DFT results

| crystal | space group | system | method | electron potential-energy step across the fault, towards the cation face [eV] |
|---|---|---|---|---|
| BeO | P63mc | inclusion of four cubically stacked layers on (0001), both faces together | HSE06 on r²SCAN geometries | -0.530 |
| indium arsenide | No. 216 | twinned slab bounded by two (111) twin boundaries three interplanar spacings apart, both faces together | PBEsol on r²SCAN geometries | 0.019 |